First-principles data

Y₃Ga₂Si₃ (#63) | r2SCAN | yttrium 4d occupation number per atom: 2.2 | yttrium 4d band centre (filled states only, Fermi level at zero): -2.33 eV | gallium 4s occupation number per atom: 1.0 | gallium 4s band centre (filled states only, Fermi level at zero): -7.83 eV | gallium 4p occupation number per atom: 2.3 | gallium 4p band centre (filled states only, Fermi level at zero): -3.65 eV
Mg₃MnSe₄ (#13) | r2SCAN | manganese 3d occupation number per atom: 5.3 | mean energy of the filled manganese 3d states measured from the valence band edge: -2.90 eV | selenium 4p occupation number per atom: 5.4 | mean energy of the filled selenium 4p states measured from the valence band edge: -2.67 eV
Zr₃RuCu (#63) | r2SCAN | zirconium 4d occupation number per atom: 3.1 | zirconium 4d band centre (filled states only, Fermi level at zero): -2.01 eV | ruthenium 4d occupation number per atom: 7.4 | ruthenium 4d band centre (filled states only, Fermi level at zero): -2.63 eV | copper 3d occupation number per atom: 9.7 | copper 3d band centre (filled states only, Fermi level at zero): -3.47 eV
C₈H₁₀N₈O₄Zn₂ (#15) | r2SCAN+rVV10 | zinc 3d occupation number per atom: 9.9 | mean energy of the filled zinc 3d states measured from the valence band edge: -5.19 eV | carbon 2p occupation number per atom: 2.2 | mean energy of the filled carbon 2p states measured from the valence band edge: -5.65 eV | oxygen 2p occupation number per atom: 4.7 | mean energy of the filled oxygen 2p states measured from the valence band edge: -3.53 eV
CoCr(PO₄)₂ (#11) | r2SCAN+U | cobalt 3d occupation number per atom: 6.8 | mean energy of the filled cobalt 3d states measured from the valence band edge: -5.29 eV | chromium 3d occupation number per atom: 4.0 | mean energy of the filled chromium 3d states measured from the valence band edge: -2.28 eV | phosphorus 3p occupation number per atom: 1.0 | mean energy of the filled phosphorus 3p states measured from the valence band edge: -5.88 eV
Y4N3 (Pm-3m) | r2SCAN | yttrium 4d occupation number per atom: 1.6 | yttrium 4d band centre (filled states only, Fermi level at zero): -2.86 eV | nitrogen 2p occupation number per atom: 4.2 | nitrogen 2p band centre (filled states only, Fermi level at zero): -3.41 eV
UCrP (P21/m) | r2SCAN | phosphorus 3p occupation number per atom: 3.4 | phosphorus 3p band centre (filled states only, Fermi level at zero): -4.41 eV
weberite-type Ag₂ZnAlF₇ | r2SCAN | fluorine 2p occupation number per atom: 5.7 | mean energy of the filled fluorine 2p states measured from the valence band edge: -4.25 eV